[optB88-vdW] Cu3Ni3Sn2 (space group Fmmm), -3% biaxial strain in the (100) plane: mean density of states in a window of roughly ±0.2 eV centred on E_F = 0.498 states/eV per atom
[r2SCAN+SOC] InAu2Sb (space group Pm), +0.75% uniaxial strain along [010]: mean density of states in a window of roughly ±0.2 eV centred on E_F = 0.386 states/eV per atom, mean carrier speed at the Fermi energy = 9.073 10⁵ m/s, strain energy = 0.227 meV per atom, axial stress under uniaxial loading (tensile positive) = 0.305 GPa
[DFT (r2SCAN)] MgAuCa₂ (space group P4/mmm): mean density of states in a window of roughly ±0.2 eV centred on E_F = 0.767 states/eV per atom, mean carrier speed at the Fermi energy = 5.126 10⁵ m/s, Drude plasma energy ħω_p averaged over directions = 5.323 eV, in-plane Drude plasma frequency = 5.489 eV, Drude plasma energy ħω_p along the c axis = 4.975 eV, ⟨ρλ⟩ (orientational average) = 11.96 10⁻¹⁶ Ω m²
[DFT (r2SCAN)] Ti₅WN₃ (space group P3m1): mean density of states in a window of roughly ±0.2 eV centred on E_F = 0.682 states/eV per atom
[SCAN] W₇Ta (space group P4/mmm) (remark: doubtful): mean density of states in a window of roughly ±0.2 eV centred on E_F = 0.338 states/eV per atom
[HISS] GaAuHf₄ (space group I422): mean density of states in a window of roughly ±0.2 eV centred on E_F = 0.897 states/eV per atom
[DFT (r2SCAN)] CoLaBaO₄ (space group I4mm): mean density of states in a window of roughly ±0.2 eV centred on E_F = 0.331 states/eV per atom, spin polarization near the Fermi level = -47.28 %, maximum local spin moment = 2.334 μ_B
[TASK] Al₅PtCo₄ (space group P4/mmm), strained +1.12% in shear between [110] and [001]: mean density of states in a window of roughly ±0.2 eV centred on E_F = 0.270 states/eV per atom
[DFT-PBEsol] YTaAs (space group I4/mmm), +0.75% biaxial strain in the (001) plane: mean density of states in a window of roughly ±0.2 eV centred on E_F = 0.629 states/eV per atom, strain energy = 1.883 meV per atom, avg. in-plane stress (+ = tension) = 2.017 GPa
[DFT (r2SCAN)] GaAg₂EuGe (space group I4mm): mean density of states in a window of roughly ±0.2 eV centred on E_F = 1.120 states/eV per atom, spin polarization near the Fermi level = 67.56 %, Voigt–Reuss–Hill shear modulus = 32.00 GPa, polycrystalline Young's modulus (Hill) = 83.66 GPa, elastic constant C11 = 120.6 GPa, elastic constant C12 = 26.33 GPa
[SCAN] GaZrSe (space group P4/nmm): mean density of states in a window of roughly ±0.2 eV centred on E_F = 0.496 states/eV per atom
[hybrid DFT (HSE06)] SnNi (space group P2₁3): mean density of states in a window of roughly ±0.2 eV centred on E_F = 0.265 states/eV per atom
[rSCAN] dipalladium silicide (space group P4/nmm): mean density of states in a window of roughly ±0.2 eV centred on E_F = 0.128 states/eV per atom, ΔE relative to P-62m = 65.54 meV per atom
[optB88-vdW] Co₂YSi₂ (space group I4/mmm): mean density of states in a window of roughly ±0.2 eV centred on E_F = 0.593 states/eV per atom
[r2SCAN+SOC] CaHfPt2Sn (space group I-4m2), on the lattice of CaTiPt2Sn: mean density of states in a window of roughly ±0.2 eV centred on E_F = 0.542 states/eV per atom
[DFT-PBEsol] Mo₂Hf₂C₃ (space group I4/mmm): mean density of states in a window of roughly ±0.2 eV centred on E_F = 0.492 states/eV per atom, Voigt–Reuss–Hill shear modulus = 169.2 GPa, polycrystalline Young's modulus (Hill) = 417.1 GPa, elastic constant C11 = 565.4 GPa, elastic constant C12 = 75.36 GPa, elastic constant C13 = 125.3 GPa
[HSE12s] ZnNiPdLa (space group R3m): mean density of states in a window of roughly ±0.2 eV centred on E_F = 0.416 states/eV per atom, mean carrier speed at the Fermi energy = 4.937 10⁵ m/s
[rVV10] PbLu₂Br₂ (space group R-3m), same cell size and shape as Lu₂PbCl₂: mean density of states in a window of roughly ±0.2 eV centred on E_F = 0.233 states/eV per atom
[r2SCAN+rVV10] In₂Zn₂NiPdTi₂ (space group P-4m2), same cell size and shape as Zr₂PdNiZn₂In₂: mean density of states in a window of roughly ±0.2 eV centred on E_F = 0.517 states/eV per atom
[DFT-PBEsol] Co₃SiAl₂ (space group P4/mmm): mean density of states in a window of roughly ±0.2 eV centred on E_F = 0.490 states/eV per atom, spin polarization near the Fermi level = 24.18 %, Voigt–Reuss–Hill shear modulus = 106.2 GPa, polycrystalline Young's modulus (Hill) = 271.5 GPa, elastic constant C11 = 303.9 GPa, elastic constant C12 = 159.0 GPa
[DFT-PBEsol] Au₈VNb (space group Cmmm): mean density of states in a window of roughly ±0.2 eV centred on E_F = 0.547 states/eV per atom, maximum local spin moment = 0.000 μ_B
[DFT-PBEsol] CaAg (space group Cmcm): mean density of states in a window of roughly ±0.2 eV centred on E_F = 0.573 states/eV per atom, mean carrier speed at the Fermi energy = 5.688 10⁵ m/s
[LAK] Pd₄W (space group I4/mmm) (remark: doubtful): mean density of states in a window of roughly ±0.2 eV centred on E_F = 0.843 states/eV per atom
[DFT-PBEsol] Sc₃Sb₂Se (space group Immm), -2.4% axial strain in the [100] direction: mean density of states in a window of roughly ±0.2 eV centred on E_F = 0.368 states/eV per atom, strain energy = 3.626 meV per atom, axial stress under uniaxial loading (tensile positive) = -2.162 GPa